DFT results

CuAu-ordered GaAs₀.₅P₀.₅, As-on-Ga antisite defect (AsGa) / r2SCAN with HSE06 band edges (remark: further charges may be stable) / emission width at 300 K (electron capture at charge +1) 0.25 eV
magnesium metaphosphate (space group C2/c, no. 15), substitutional C on the O site (CO), Wyckoff site 8f, x = 0.08, y = 0.11, z = 0.15 / r2SCAN with HSE06 band edges / emission width at 300 K (hole capture at charge -1) 0.82 eV
Ruddlesden-Popper K3Zn2F7, K on Zn's site / r2SCAN with HSE06 band edges (remark: further charges may be stable) / emission width at 300 K (electron capture at charge 0) 0.80 eV
terbium phosphate (space group I4₁/amd, no. 141), substitutional Mn on the Tb site (MnTb) / r2SCAN with HSE06 band edges / emission width at 300 K (electron capture at charge 0) 0.81 eV
Na2LuMoO4(PO4) (space group Ibca), Zr on Lu's site / r2SCAN with HSE06 band edges (remark: further charges may be stable) / emission width at 300 K (hole capture at charge 0) 0.82 eV
Zr3GeO8 (space group I-42m), O vacancy, site 8i at 0.21 0.21 0.41 / DD-RSH-CAM / emission width at 300 K (hole capture at charge -1) 0.61 eV
K₆Si₂O₇ (space group P2₁/c, no. 14), substitutional N on the O site (NO), Wyckoff site 2a, x = 0, y = 0, z = 0 / r2SCAN with HSE06 band edges / emission width at 300 K (electron capture at charge 0) 0.75 eV
AgZnPS₄ (space group Pna2₁, no. 33), substitutional Co on the Zn site (CoZn) / r2SCAN with HSE06 band edges (remark: further charges may be stable) / emission width at 300 K (hole capture at charge -1) 0.29 eV
CaAs₂O₆ (space group P-31m, no. 162), H in an interstitial position (Hᵢ) / r2SCAN with HSE06 band edges (remark: further charges may be stable) / emission width at 300 K (hole capture at charge -1) 0.75 eV
wolframite-type gallium tantalate, substitutional vanadium on the Ta site / r2SCAN with HSE06 band edges (remark: further charges may be stable) / emission width at 300 K (hole capture at charge -1) 0.62 eV
Ba3Te2O9 (space group P63/mmc), K on Ba's site, site 4f at 1/3 2/3 0.56 / r2SCAN with HSE06 band edges (remark: further charges may be stable) / emission width at 300 K (electron capture at charge 0) 0.68 eV
CdBe₂Se₃ (space group Fdd2, no. 43), substitutional Li on the Cd site (LiCd) / r2SCAN with HSE06 band edges (remark: further charges may be stable) / emission width at 300 K (electron capture at charge 0) 0.41 eV
Lu2Mo3O12 (space group Pbcn), Ce on Lu's site / r2SCAN with HSE06 band edges / emission width at 300 K (hole capture at charge 0) 0.73 eV
ordered MgTe₀.₅S₀.₅ (space group P3m1, no. 156), substitutional Mn on the Mg site (MnMg), Wyckoff site 1b, x = 1/3, y = 2/3, z = 0.44 / r2SCAN+rVV10 with HSE06 band edges / emission width at 300 K (electron capture at charge +1) 0.28 eV
BaAsSe3 (space group P21/c), N on Se's site, site 4e at 0.13 0.19 0.95 / r2SCAN+rVV10 with HSE06 band edges / emission width at 300 K (electron capture at charge 0) 0.45 eV
two-layer pseudowollastonite (CaSiO3) (space group C2/c), F on O's site, site 8f at 0.23 0.4 0.39 / r2SCAN with HSE06 band edges / emission width at 300 K (hole capture at charge -1) 0.93 eV
BaSi2O5 (space group Pnma), As on Si's site / r2SCAN with HSE06 band edges / emission width at 300 K (hole capture at charge -1) 0.78 eV
inverse spinel magnesium gallate (space group Imma, no. 74), substitutional N on the O site (NO), Wyckoff site 8i, x = 0.24, y = 0.25, z = 0.0 / r2SCAN with HSE06 band edges / emission width at 300 K (hole capture at charge -1) 0.66 eV
o-hafnium oxide (space group Pca2₁, no. 29), Ag in an interstitial position (Agᵢ) / r2SCAN with HSE06 band edges (remark: further charges may be stable) / emission width at 300 K (hole capture at charge -1) 0.62 eV
c-indium oxide, substitutional Co on the In site (CoIn), Wyckoff site 8a, x = 0, y = 0, z = 0 / HSE06 (remark: further charges may be stable) / emission width at 300 K (electron capture at charge +1) 0.50 eV
Ti₂Ni₂AlBi (space group I-42d, no. 122), Al vacancy (VAl) / r2SCAN with HSE06 band edges / emission width at 300 K (electron capture at charge +2) 0.17 eV
CuAu-type In₀.₅Ga₀.₅P, substitutional Cr on the Ga site (CrGa) / r2SCAN with HSE06 band edges / emission width at 300 K (hole capture at charge -1) 0.23 eV
Ba₄B₂ON₄ (space group Cmce, no. 64), O vacancy (VO) / r2SCAN with HSE06 band edges (remark: further charges may be stable) / emission width at 300 K (electron capture at charge +2) 0.46 eV
Sr₃O(CO₄) (space group I4/mcm, no. 140), Sr vacancy (VSr), Wyckoff site 8h, x = 0.18, y = 0.68, z = 0 / r2SCAN with HSE06 band edges (remark: further charges may be stable) / emission width at 300 K (electron capture at charge -1) 0.60 eV